Calculated properties

According to DFT-PBE, rhombohedral Cs2 F1 I1 [R-3m] (at 3 GPa) has a relative volume variation of -15.05 %.
At the rVV10 level, rhombohedral Bi2 Ge1 Te4 [R-3m] (at 8 GPa) shows a relative volume variation of -13.65 %.
At the DFT-PBEsol level, MgSnN2 [P3m1] (at 4 GPa) shows a relative volume variation of -3.007 %.
According to DFT-PBE, AlB2P2Sb [P3m1] (at 10 GPa) has a relative volume variation of -8.038 %.
According to DFT-r2SCAN, rhombohedral Cu1 S2 Sb1 [R3m] (at 2 GPa) has a relative volume variation of -3.643 %.
According to DFT-PBE, rhombohedral Bi1 Li2 Nb1 O6 [R-3] (at 4 GPa) has a relative volume variation of -3.087 %.
At the DFT-PBEsol level, trigonal Al2 In1 N4 Sc1 [P3m1] (at 1.5 GPa) shows a relative volume variation of -0.890 %.
At the DFT-PBEsol level, tetragonal Ni1 Zr2 [I4/mcm] (at 4.5 GPa) shows a relative volume variation of -3.227 %.
At the PBE+D3(BJ) level, tetragonal Ag1 Cl2 F2 In1 [P4mm] (at 3 GPa) shows a relative volume variation of -8.558 %.
According to rev-vdW-DF2, tetragonal Cd1 O2 Sn1 [P4/nmm] (at 3 GPa) has a relative volume variation of -6.717 %.
At the DFT (LDA) level, tetragonal ordered Ga0.25Al0.75Sb [P-4m2] (at 2 GPa) shows a relative volume variation of -3.228 %.
According to DFT-PBE, Ba2ZrSnO6 [P4/mmm] (at 3 GPa) has a relative volume variation of -1.984 %.